1. cubic PdTi3N in Pm-3m: r2SCAN calculated Eg 0.00 eV